Formula, Symmetry, Case, Theory, Specific surface energy [J m⁻²]
orthorhombic La3AlGe(011), Fmmm, -, r²SCAN, 0.95
Li2Cu3, P-1, (101) surface, r²SCAN, 0.89
tetragonal PrNi2Ge2(103), I4/mmm, NSP calculation, r²SCAN, 1.15
monoclinic Ti5N2(112), C2/c, -, r²SCAN, 2.27
rhombohedral Ca2MgNi16(0001), R3m, -, r²SCAN, 1.83
orthorhombic SrZnO2(011), Pnma, -, r²SCAN, 1.21
Pm2YSi2, P4/mbm, (201) surface, r²SCAN, 1.21
monoclinic Fe8Co2Ga(50-1), C2/m, -, r²SCAN, 2.47